First-principles data

[PBEsol (partly with r2SCAN force constants) + T-matrix and Boltzmann transport] IGZO in No. 160, Ce replacing Zn, ordered approximant, +2 charged defect, excl. free-carrier scattering, directional avg. (remark: the same calculation in r2SCAN missed its lab check on dopants that give free carriers; the defect's scattering is probably a little low; the real, disordered material conducts heat much less well): defect concentration for a 10% reduction in lattice thermal conductivity at 300 K = 8e+18 per cm³, defect concentration for a 50% reduction in lattice thermal conductivity at 300 K = 1.8e+20 per cm³
[PBEsol on HSE06 geometries] monoclinic hafnium(IV) oxide in No. 14, complex of Si replacing Hf and an interstitial N atom, charge +2, spin 1/2, about C1 symmetry, nucleus: O with 1 Si at 1.64 Å and 2 Hf at 2.08 to 2.15 Å, 2.68 Å from the atom with the most spin: ¹⁷O hyperfine coupling (Axx + Ayy + Azz)/3 = -3.61 MHz, ¹⁷O dipolar hyperfine coupling T (A∥ = a_iso + 2T) = -2.80 MHz, ¹⁷O quadrupole coupling constant = -3.02 MHz, net unpaired spin inside the atomic Voronoi polyhedron = 0.016 electrons
[HSE06 hybrid DFT] HfZrO4 in Pc, Fe on Hf's site, polar orthorhombic phase, Hf and Zr in alternate (001) planes, charge +1, spin 5/2, about C1 symmetry, nucleus: O with 1 Fe at 1.88 Å, 1 Hf at 2.11 Å and 1 Zr at 2.23 Å, 1.88 Å from the atom with the most spin (remark: a lower, rearranged state exists): principal component of A(¹⁷O) with the smallest absolute value = 2.27 MHz, intermediate-magnitude principal value of the ¹⁷O hyperfine tensor = -3.73 MHz, oxygen-17 hyperfine interaction tensor eigenvalue farthest from zero = -13.4 MHz, core contribution to the ¹⁷O Fermi contact term = 1.45 MHz
[DFT (PBEsol)] Mo at the Cu/TiN coincidence phase boundary with (111) planes facing each other and Ti-terminated TiN, A = 0.66 nm² per solute, coincidence lattice of 4:3 surface meshes, azimuthal rotation 30°, TiN strained by -2.4% and -2.4% (remark: the same calculation in r2SCAN missed its lab check; an idealized interface, with no sites tried inside the TiN; the conductor would break within itself first): Rice-Wang strengthening energy per solute atom (positive = strengthening, negative = embrittling), solute remaining on the Cu surface = 0.92 eV
[rev-vdW-DF2] FeMn2(CO)14 as a crystalline solid, molecular crystal, space group C2/m, Z = 2 in the primitive cell: mean distance between bonded manganese and carbon atoms = 1.831 Å, mean distance between bonded iron and carbon atoms = 1.795 Å, mean distance between bonded iron and manganese atoms = 2.807 Å, shortest intermolecular d(O···C) = 3.04 Å, minimum intermolecular O–O distance = 2.83 Å, minimum intermolecular C–C distance = 3.47 Å
[r2SCAN+rVV10] alpha-PbO2-type polymorph of TiO2 with 1 magnesium and 1 tungsten co-substituted for titanium in every 16 formula units, most stable configuration found, fully relaxed cell (remark: this method missed its lab check; these methods wrongly put other TiO2 phases below rutile; the α-PbO2-type cell's phonons weren't tested): relative phase energy E − E(rutile) = -8.4 meV per formula unit
[rev-vdW-DF2] HCl on the Si-terminated (10-12) surface of TaSi2 precovered with 9.2 Cl/nm², 1.53 nm² of surface per periodic cell (remark: this method missed its lab check on clean surfaces; the surface itself rearranges; the layer has a lower arrangement that the search missed; may include a further rebuilding of the surface; the layer is metastable): surface binding energy of the adsorbate, Eb (negative if bound) = -0.21 eV, change in adsorbate binding energy from the clean surface (positive = weakened, negative = strengthened) = 0.03 eV
[harmonic transition-state theory on optB88-vdW//rev-vdW-DF2] the reaction RhCl3* + B* → RhCl2* + BCl* on Rh(111) precovered with 23.8 B per nm², 1.01 nm² cell (remark: the same calculation in rev-vdW-DF2 missed its lab check on clean surfaces' barriers; the surface itself rearranges; the layer rearranges into a lower form than its reference; an adsorbed state may be short-lived; it may split as it lands; the layer has a lower arrangement that the search missed; the barrier may be too high, as the path starts above the reactants' lowest state; may be too fast, as any rise to the separated fragments isn't counted): log10 of the forward rate coefficient in s⁻¹ per surface site at 200 °C, for unit coverages of the reactants = -2.9, log10 of the forward rate coefficient in s⁻¹ per surface site at 300 °C, for unit coverages of the reactants = -0.2, log10 of the forward rate coefficient in s⁻¹ per surface site at 400 °C, for unit coverages of the reactants = 1.6
[r2SCAN meta-GGA] bixbyite yttrium sesquioxide, complex of N replacing O and Si replacing Y, charge +4, C1 symmetry, local vibrational mode: the 4th highest of 6 (remark: its lab check passed, but had no case like this): harmonic frequency ω = 839 cm-1, ω_harm (defect ²⁸Si → ³⁰Si) = 835 cm-1, harmonic wavenumber after ¹⁴N → ¹⁵N isotopic substitution at the defect N atom = 837 cm-1, harmonic wavenumber after ¹⁶O → ¹⁸O isotopic substitution of one oxygen atom 1.65 Å from the defect's silicon = 815 cm-1
[harmonic transition-state theory on rev-vdW-DF2] reaction Ti(N(CH3)2)2Cl2* → Ti(N(CH3)2)2Cl* + Cl* on Al-terminated Al3Ti(110) precovered with 17.1 H per nm², 1.4 nm² of surface per periodic cell (remark: this method missed its lab check on clean surfaces' barriers; the layer rearranges into a higher form than its reference, and a lower one may exist; the barrier may be far too high, as the path may not begin at the reactant's lowest pose; the search may have missed a lower arrangement of the layer; may be too fast, as any rise to the separated fragments isn't counted): log10 of the forward rate constant in s⁻¹ at 200 °C = 8.2, log10 of the forward rate constant in s⁻¹ at 300 °C = 9.3, log10 of the forward rate constant in s⁻¹ at 400 °C = 10.0
[RPBE//rev-vdW-DF2] SiH2CH3 on Si-terminated tetragonal WSi2(112) with 8.0 preadsorbed Cl atoms per nm², 1.24 nm² of surface per periodic cell (remark: the same calculation in rev-vdW-DF2 missed its lab check on clean surfaces; the surface itself rearranges; the layer rearranges into a higher form than its reference, and a lower one may exist; an adsorbed state may be short-lived; the layer has a lower arrangement that the search missed; may include a further rebuilding of the surface): change in adsorbate binding energy from the clean surface (positive = weakened, negative = strengthened) = 1.35 eV
[r2SCAN with HSE06 band edges + a polaron self-interaction correction] ScAl7N8 in Cm, Sr on Al's site, an ordered alloy, on the 2a site with 4 N neighbours at a mean 1.91 Å (remark: this method missed its lab check on levels): ZPL (e⁻ capture at q = 0) = 3.74 eV, relaxation energy for electron capture in charge state 0 = 0.69 eV, average phonon energy ⟨ħω⟩ for electron trapping at a defect of charge 0 = 73 meV, lower bound on the Huang–Rhys factor S for electron capture in charge state 0 = 9.5, classical barrier height Eb for radiationless electron capture at defect charge 0 = 3.37 eV, 300 K emission peak width (FWHM) for capture of a CBM electron by the 0 charge state = 0.56 eV
[r2SCAN meta-GGA] wurtzite CdS (P6₃mc) in which 1.39% of the S sites hold I, a dopant density of 2.8×10²⁰ cm⁻³, periodic impurity array (q = 0), undoped r2SCAN+rVV10 latt. params., w/o SOC (remark: not checked against measurements): Fermi energy measured from the bottom of the conduction band = 0.676 eV
[r2SCAN+rVV10] hydroxylated α-cristobalite SiO2(101) (single silanols, 4.9 OH/nm²), band of the O-H stretch of hydrogen-bonded OH bonded to Si (the highest in wavenumber of 4 such; one mode per cell) at the reacting site before the step Si-O-H* + HfCl4 → Si-O-HfCl3* + HCl (earlier: SiCl4 binds at O-H and loses Cl as HCl, then H2O replaces the grafted group's Cl with OH, releasing HCl (three times)), cell covering 1.6 square nanometres (remark: not checked against measurements): surface-normal component of the infrared intensity per cell = 130 km/mol
[HSE06 hybrid DFT] rutile germanium(IV) oxide, Tc replacing Ge, charge +1, spin 1, about C2h symmetry, nucleus: Tc with 6 O at 1.91 to 1.94 Å, part of the defect and with the most spin (remark: transition-metal guests' couplings missed their lab check; the ground state is unsure; the orbital term is left out, and may be large): principal value of A(⁹⁹Tc) smallest in magnitude = -173 MHz, ⁹⁹Tc hyperfine A-tensor eigenvalue with the middle absolute value = -343 MHz, principal value of A(⁹⁹Tc) largest in magnitude = -361 MHz, core-polarization contribution to the ⁹⁹Tc isotropic hyperfine coupling = -81.3 MHz
[r2SCAN ΔSCF on r2SCAN+rVV10 geometries] bare, unpassivated (110) InP, C atom (bonded to 3 H and Si; one of 3 alike) of intact adsorbed SiMe3Cl, θ = 0.68 nm⁻² (remark: not checked against measurements): C 1s CLS (ref.: C bonded to 3 H and 1 Si in gas-phase TMSCl) = -0.26 eV, initial-state C 1s chemical shift relative to C bonded to 3 H and Si in gaseous chlorotrimethylsilane (SiMe3Cl) = 0.84 eV, ΔEFS, final-state part of the C 1s CLS referenced to C bound to 3 H and Si in gaseous (CH3)3SiCl = -1.10 eV
[rev-vdW-DF2] bilayer of α-In2Se3-type In2S3 (fourfold side down) on α-In2Se3-type In2S3 (fourfold side up) sliding from AcBbA BcCaB to AcBbA CaAbC stacking, -4% in-plane biaxial strain, sites labeled bottom to top, uppercase for anions and lowercase for cations (remark: not checked against measurements; a layer's own planes slip at some shifts, so it may keep its form only by symmetry; this method probably binds layers somewhat too strongly): Eb = 16.06 meV Å⁻²
[optB86b-vdW on r2SCAN geometries] vanadium aluminium carbide in No. 194, vacancy-assisted La migration, replacing aluminum, with an aluminum-site vacancy as its partner (remark: not checked against measurements; activation energies built on it missed their lab check): activation energy for migration within the (001) plane = 1.28 eV, E_saddle,max (solute hops) − E_min (solute–vacancy pair) = 1.28 eV
[r2SCAN molecular dynamics] fluorinated bixbyite In2O3(111) with 3.4 bridging F per nm², recoil ejection of O from the surface, O atom 1.83 Å below the topmost atom, with 4 O-In bonds to the surface, 8.18 eV recoil along the outward surface normal, 1.78 nm² cell, 0 K, single trajectory: oxygen height increase Δh at 5.48 fs = 0.54 Å, oxygen height increase Δh at 11.25 fs = 1.07 Å, oxygen height increase Δh at 16.58 fs = 1.52 Å, oxygen height increase Δh at 24.33 fs = 2.04 Å, oxygen height increase Δh at 34.35 fs = 2.54 Å, oxygen height increase Δh at 46.35 fs = 3.03 Å
[rev-vdW-DF2] IrCl3 adsorbed on Ir(111) with an Al precoverage of 11.6 nm⁻², 1.03 nm² of surface per periodic cell (remark: an adsorbed state may be short-lived; it may split as it lands; the search may have missed a lower arrangement of the layer): minimum bond length from adsorbed-species iridium to surface aluminum = 2.45 Å, minimum bond length from adsorbed-species chlorine to surface aluminum = 2.28 Å, largest Ir-Cl bond length inside the adsorbate = 2.39 Å
[RPBE] Zr grain-boundary diffusion in fcc Cu along the Σ5 (310)[001] symmetric tilt boundary (remark: the same calculation in r2SCAN missed its lab check; may depend on the cell's width): diffusion activation energy along [001], including any defect formation = 1.95 eV, activation energy in the easiest direction minus the bulk value = 0.57 eV, Qgb − Qv + E_seg (minimum over directions, E_seg < 0 for segregation) = -0.83 eV
[TASK on r2SCAN geometries] BAs (F-43m) with Mg on 6.25% of the B sites (2.3×10²¹ cm⁻³), periodic array of neutral dopants, at the undoped r2SCAN lattice, no spin-orbit coupling (remark: not checked against measurements; the mass is rough, as the band is strongly mixed): v_doped/v_undoped (band velocity at the Fermi surface, supercell folding corrected) = 0.87
[r2SCAN meta-GGA] amorphous In-Ga-Zn oxide (In:Ga:Zn = 2:3:1), O atom (bonded to 2 Ga and 1 Zn; 3.40 Å from the defect) at interstitial H (charge -1; as a hydroxyl; nearest metals Ga at 2.5 Å, In at 2.6 Å, In at 2.7 Å, In at 3.0 Å and In at 3.2 Å) (remark: such values missed their lab check; a learned potential made the glass; it may ionize in a larger cell; metals trap two of the electrons, and in HSE06 such forms are almost never as stable as charge +1): ¹⁷O QCC (C_Q) = -4.74 MHz, EFG asymmetry parameter η = 0.70
[r2SCAN meta-GGA] C substituting for Si close to the interface between SiO2 and 4H-SiC(11-20), 2.0 Å into the amorphous SiO2 from interface 2, at a site bonded to 1 C + 3 O, Fermi level at the VBM of 4H-SiC, against graphite and Si (remark: one site in one model; includes a wider rearrangement of the stack; not converged with the cell's size; its depth differs with its charge; not checked against measurements): formation energy for a defect charge of -1 = 9.36 eV